Calculated properties

Formula, Space group, Theory, Result
Y12Ni6Bi, No. 204, r²SCAN, net magnetic moment μ 0.07 μB/atom
BaAg4In6, No. 187, r²SCAN, volume 23.9 Å^3/atom
Mg2RuZn3, No. 166, r²SCAN, mean Bader charge on magnesium atoms 1.56 e; mean Bader charge on ruthenium atoms -1.88 e; mean Bader charge on zinc atoms -0.41 e
TbTaO4, P2/c, r²SCAN, electron effective mass 1.80 m_e